DFT results

Task: estimate the rMS-RPBEl result for Pt₂Au₃ (space group No. 166) (at a pressure of 4 GPa).
Answer: volume per atom 15.9 Å^3/atom

Q: What does MACE-MPA-0 (machine-learned potential) give for CrPd₅P (space group No. 123)?
A: The lowest optical phonon frequency at Γ (imaginary shown as negative) is 73.27 cm⁻¹.

Q: What does DFT-r2SCAN give for Ti₃MoSi₄C₈ (space group No. 160) (at a pressure of 1.5 GPa)?
A: The a is 3.155 angstrom, the length of lattice vector c is 64.56 angstrom, the volumetric mass density is 4.010 g/cm^3, the average nearest-neighbour interatomic distance is 1.929 angstrom, the smallest first-neighbour distance of silicon is 1.877 angstrom and the maximum first-shell bond length around silicon is 1.946 angstrom.

Task: estimate the DFT-r2SCAN result for IrPd₃ (space group No. 221).
Answer: DOS near EF (about ±0.2 eV) 1.277 states/eV per atom

Q: What does PBEsol+DMFT give for YRu (space group No. 221) (-2.25% [111] uniaxial strain)?
A: The calculated bandgap is 0.00 eV.

Task: estimate the DFT-HSE06 result for V₄C₂SnPb (space group No. 187).
Answer: GH 72.21 GPa, Hill-averaged Young's modulus 184.9 GPa, elastic constant C11 247.3 GPa, elastic constant C12 131.5 GPa, elastic constant C13 66.73 GPa and elastic constant C33 243.4 GPa

Task: estimate the DFT-r2SCAN result for CaPt₄Ag (space group No. 216).
Answer: volume per atom 17.9 Å^3/atom

Task: estimate the DFT-PBEsol result for K₃CeAs₂S₈ (space group No. 14) (with the lattice vectors of K₃CeP₂S₈).
Answer: total magnetic moment per atom 0.07 μB/atom